Simulation summary

With HSE06 hybrid DFT, we obtain for a 2D sheet of W2SeTe3 a calculated widest gap near the Fermi level of 1.594 eV and a calculated gap between filled and empty levels of 1.594 eV. With r2SCAN meta-GGA, we obtain for beta-TaNO a calculated widest gap near the Fermi level of 2.343 eV and a calculated gap between filled and empty levels of 2.343 eV. Measurements on it find a band gap of 2.5 eV (approximate value).